{"formula": "BaCa3Sr2", "sg": "P4/mmm, #123", "xc": "PBEsol+D3(BJ)", "density of states within about 0.2 eV of the Fermi level [states/eV per atom]": 1.392}
{"formula": "IrMnTaTi", "sg": "F-43m, #216", "xc": "DFT (PBEsol)", "density of states within about 0.2 eV of the Fermi level [states/eV per atom]": 1.107, "mean Fermi velocity [10⁵ m/s]": 2.769, "spin polarisation near the Fermi level [%]": 21.74, "shear modulus (Hill average) [GPa]": 52.89, "Young's modulus (Hill average) [GPa]": 148.2, "elastic constant C11 [GPa]": 283.0}
{"formula": "B2 cobalt monosilicide", "xc": "HSE06 hybrid DFT", "density of states within about 0.2 eV of the Fermi level [states/eV per atom]": 0.099, "spin polarisation near the Fermi level [%]": 48.65, "largest spin moment on one atom [μB]": 1.085}
{"formula": "Cu3Au-type Pt3Sn", "xc": "HSE06 hybrid DFT", "density of states within about 0.2 eV of the Fermi level [states/eV per atom]": 0.230, "mean Fermi velocity [10⁵ m/s]": 3.618}